According to PET-OMAD-S (machine-learned potential), ordered AlSb$_{0.75}$P$_{0.25}$ (No. 215) has a cell volume per atom of 26.7 A^3/atom.
At the PET-OMat-S (machine-learned potential) level, a neutral Te-site vacancy ($\mathrm{V_{Te}}$) (site 2 of 3) in a sheet of ordered Sb$_2$S$_{1.5}$Te$_{1.5}$ (20-atom cell, from the pure elements) shows a defect formation enthalpy ΔH$_f$ of 1.31 eV.
According to HSE, the (010) surface of GeSi2N4 (P21/m) (4.4 Å film) has a VBM depth below vacuum of 6.66 eV.
At the GGA-PBE level, the (11-20) surface of HgSnCO (R3m) (3.6 Å film) shows a calculated E$_g$ of 0.74 eV.
At the r²SCAN level, a neutral Cs vacancy in Cs2AgAlCl6 (Fm-3m) (40-atom cell) shows a maximum site-projected spin moment of 0.118 μ_B.
At the WC level, a (001) slab of MgFe$_2$O$_3$ (about 13 Å thick) shows an average DOS within approximately ±0.2 eV of the Fermi level of 0.531 states/eV per atom, a spin polarisation in the vicinity of the Fermi level of -85.85 % and a maximum site-projected spin moment of 3.492 μ_B.
According to WC, the (001) surface of rock-salt BaSe (Fm-3m) (9.9 Å film) has an electron affinity (EA) of 2.38 eV. In experiments on BaSe (cubic, Fm-3m), the electron affinity is 0.95 eV (298 K).
At the GGA-PBE level, Si$_2$CGe(11$\bar{2}$0) surface (No. 156) (5.1 Å film) (remark: doubtful: it includes the strain energy of another functional's geometry) shows a γ$_{surf}$ of 0.57 J m-2.
According to LDA, Ti₂N₂ClBr (R3m, no. 160) has an electron band mass of 1.35 mₑ.
At the r²SCAN+D3(BJ)-ATM level, a 2D sheet of 3R-tungsten disulfide (4 layers) (remark: doubtful) shows an electron affinity (EA) of 3.98 eV.
According to GGA-PBE, a neutral Ga-on-P antisite defect ($\mathrm{Ga_{P}}$) in GaP (gallium phosphide) (No. 166) (28-atom cell, Ga-rich) has a defect formation enthalpy ΔH$_f$ of 1.15 eV.
According to PET-OMat-S (machine-learned potential), ordered W$_{0.5}$Mo$_{0.5}$Si$_2$(100) surface (No. 12) (11.7 Å film) has a γ$_{surf}$ of 2.19 J m-2.